Simulation summary

According to r2SCAN+rVV10, the band of the symmetric C-H stretch of CH3 bonded to N (6 modes per cell) at the reacting site after the step Hf(NMe2)4 → Hf(NMe2)3* + NMe2* on clean AlN(10-10) (0.9 nm² cell) (remark: the product may have lower forms) has an intensity-weighted band center in the harmonic approximation of 2933 cm-1, an anharmonic vibrational frequency in the Morse approximation of 2801 cm-1 and a harmonic wavenumber with deuterium substituted for hydrogen of 2110 cm-1. According to binary-encounter-Bethe (BEB) theory on G0W0 levels//ωB97X-D3(BJ), gaseous InMe2(NHMe) (name: dimethyl(methylamido)indium) (remark: not checked against measurements) has a Maxwellian-averaged ionization rate coefficient at an electron temperature of 2 eV of 6.5e-16 m³/s, a Maxwellian-averaged ionization rate coefficient at an electron temperature of 3 eV of 4.4e-15 m³/s, a Maxwellian-averaged ionization rate coefficient at an electron temperature of 5 eV of 2.6e-14 m³/s and a Maxwellian-averaged ionization rate coefficient at an electron temperature of 10 eV of 1.2e-13 m³/s. At the r2SCAN on HSE06 geometries level, substitutional Re (Re_{C}) in diamond (carbon) (charge +1, spin 1, about Td symmetry, nucleus: C with 4 C at 1.54 Å, 3.57 Å from the atom with the most spin, mean of 6 alike) shows a spin density integrated over the atom's Voronoi cell of 0.000 electrons. At the HSE06 on r2SCAN geometries level, a Ga atom (bonded to 4 O; 3.26 Å from the defect) at an O vacancy holding two H (charge +2; as one H on metal and a hydroxyl; the missing O was bonded to 2 Ga and 1 Zn; nearest metals Ga at 1.8 Å, Ga at 1.9 Å, Zn at 3.2 Å, Ga at 3.4 Å and Ga at 3.5 Å) in amorphous Ga-Zn mixed oxide with a molar Ga-to-Zn ratio of 2:1 (remark: such values missed their lab check; a learned potential made the glass) shows a ⁷¹Ga quadrupole coupling C_Q (eQV_zz/h) of -13.3 MHz.